First-principles data

Task: estimate the DFT-r2SCAN result for monoclinic KLuC₂O₆ [No. 15].
Answer: occupation n_2p per C atom 1.4, occupied C 2p band center relative to the valence band maximum -6.02 eV, occupation n_2p per O atom 4.8 and occupied O 2p band center relative to the valence band maximum -3.18 eV

Task: estimate the r2SCAN+rVV10 result for PtAlTe4 [C2/m].
Answer: elastic modulus c11 51.6 GPa, elastic modulus c12 40.0 GPa, elastic modulus c13 40.2 GPa, elastic modulus c22 121 GPa, elastic modulus c23 27.7 GPa and elastic modulus c33 103 GPa

Q: What does DFT-r2SCAN give for Zr6CN [P-31c]?
A: The formation enthalpy is -0.74 eV/atom.

Task: estimate the DFT-r2SCAN result for K4AmNb5O15 [C2/m].
Answer: density of states at the Fermi level with spin-orbit coupling 0.26 per eV per atom